{"formula": "tetragonal Nb3 Si2", "sg": "P4/mbm, no. 127", "case": "at 15 GPa", "xc": "AM05", "remark": "doubtful: the average over energy may be far from the value at the Fermi level itself, and can even change the other way", "density of states within about 0.2 eV of the Fermi energy [states/eV per atom]": 0.682}